Computed values

| Compound | Space group | Case | Method | Remark | Result |
|---|---|---|---|---|---|
| Ca2Mg3Ir | P63/mmc | (10-10) surface, 5.1 Å film | mBEEF | doubtful | density of states within about 0.2 eV of the Fermi level 0.717 states/eV per atom |
| Co2PtCu2 | Immm, #71 | - | PBEsol | - | density of states within about 0.2 eV of the Fermi level 0.881 states/eV per atom; spin polarisation near the Fermi level -56.29 %; largest spin moment on one atom 1.667 μB |